We ran PBE+D3(BJ) on ordered In0.25Ga0.75Te (P3m1) and found that its lattice constant a is 4.138 Å and its lattice constant c is 16.80 Å. We ran rev-vdW-DF2 on an ultrathin sheet of Se2 V1 (P-3m1) (number of layers: 1) and found that its cleavage energy is 0.38 J/m2. When vacancy-ordered double perovskite Cs2SnCl6 (110) (3.7 Å slab) is calculated with HSE06@PBE, the electron affinity is 3.47 eV. When Al1 Ga1 In1 Sb3 (100) (Imm2) (8.9 Å slab) is calculated with PET-MAD-S 1.6+D3(BJ) (machine-learned potential), the surface energy is 0.66 J/m2. We ran DFT (LDA) on Al4 As1 B4 P6 Sb1 (Imm2) (remark: doubtful: it includes the strain energy of another functional's geometry) and found that its formation energy is -0.11 eV/atom. We ran HSE06@PBE on Be3 S1 Se2 Te1 Zn1 (010) (Cm) (11.4 Å slab) and found that its electron affinity is 3.86 eV. We ran PW91 on ordered Mg0.75Zn0.25O (Pm-3m) and found that its calculated widest gap near the Fermi level is 2.384 eV and its calculated gap between filled and empty levels is 2.384 eV. When As substituting for Se in Mg2SSe (P-4m2) (1 in 8) is calculated with DFT-r2SCAN, the net spin moment of the cell is 0.999 μB and the largest spin moment on one atom is 0.315 μB. We ran DFT-PBE on Lu1 O4 Ta1 (001) (P2/c) (5.2 Å slab) and found that its mean distance to the nearest neighbour is 1.920 Å, its distance between the film's outermost nuclei is 4.442 Å and its shortest distance between two atoms is 1.830 Å. When an ultrathin sheet of ordered Bi2S0.5Se2.5 (Pm) (number of layers: 1) is calculated with HSE06@PBE (remark: doubtful), the ionization potential is 6.27 eV. We ran DFT-PBEsol on the (11-20) surface of PbSnSTe (R3m) (6.5 Å film) and found that its electron affinity is 4.07 eV. We ran DFT-PBEsol on ordered Sr0.5Ca0.5F2 (P4/mmm) and found that its calculated band gap is 6.87 eV.